Simulation summary

r2SCAN run on ordered In0.25Ga0.75As0.25Sb0.75 [R3m, No. 160], neutral antisite Ga on the In sublattice (Ga_In), 32 atoms/cell finished: mean radial displacement of the defect's first coordination shell (positive outward) = -0.118 Å, max. displacement of host atoms = 0.151 Å
r2SCAN run on ordered AgIn0.5Ga0.5Te2 [I-42m, No. 121], neutral antisite Ga on the Ag sublattice (Ga_Ag), 32 atoms/cell finished: mean radial displacement of the defect's first coordination shell (positive outward) = -0.046 Å, max. displacement of host atoms = 0.079 Å
r2SCAN run on Zr6CoSi2 [P31m, No. 157], neutral missing Si atom (V_Si), 27 atoms/cell finished: mean radial displacement of the defect's first coordination shell (positive outward) = 0.051 Å, max. displacement of host atoms = 0.096 Å
r2SCAN run on Sc2Rh4ZnGa [P4/mmm, No. 123], neutral antisite Sc on the Ga sublattice (Sc_Ga), 32 atoms/cell finished: mean radial displacement of the defect's first coordination shell (positive outward) = 0.024 Å, max. displacement of host atoms = 0.056 Å
r2SCAN run on NiIn5 [I4/mcm, No. 140], neutral missing Ni atom (V_Ni), 24 atoms/cell finished: mean radial displacement of the defect's first coordination shell (positive outward) = 0.001 Å, max. displacement of host atoms = 0.050 Å
r2SCAN run on SnGe8Si3 [Pmm2, No. 25], neutral missing Ge atom (V_Ge) (site 6 of 8), 24 atoms/cell finished: mean radial displacement of the defect's first coordination shell (positive outward) = -0.612 Å, max. displacement of host atoms = 2.346 Å
PBEsol run on Ce2Fe12Co5 [R-3m], neutral cerium antisite on the cobalt site (10-fold site), 38-atom cell (remark: doubtful) finished: mean radial displacement of the defect's first coordination shell (positive outward) = 0.103 Å, max. displacement of host atoms = 0.180 Å
r2SCAN run on ordered Ga0.75Al0.25P0.375As0.625 [Pm, No. 6], neutral missing As atom (V_As) (site 2 of 5), 32 atoms/cell finished: mean radial displacement of the defect's first coordination shell (positive outward) = -0.171 Å, max. displacement of host atoms = 0.424 Å
r2SCAN run on Mo2Ru3Si3Ge2 [P2/m, No. 10], neutral missing Ru atom (V_Ru) (next to 2 Ge, 2 Mo, 4 Ru and 6 Si), 30 atoms/cell finished: mean radial displacement of the defect's first coordination shell (positive outward) = 0.018 Å, max. displacement of host atoms = 0.212 Å
r2SCAN run on MoRh7 [Fm-3m], neutral Rh-on-Mo antisite, 32-atom cell finished: mean radial displacement of the defect's first coordination shell (positive outward) = 0.021 Å, max. displacement of host atoms = 0.021 Å
PBEsol run on Ba2UCu2S5 [C2/m, No. 12], neutral antisite Cu on the S sublattice (Cu_S) (site 1 of 3), 30 atoms/cell finished: mean radial displacement of the defect's first coordination shell (positive outward) = 0.095 Å, max. displacement of host atoms = 0.105 Å
r2SCAN run on InCuGa2O4 [C2/m, No. 12], neutral missing Cu atom (V_Cu), 32 atoms/cell finished: mean radial displacement of the defect's first coordination shell (positive outward) = 0.177 Å, max. displacement of host atoms = 0.454 Å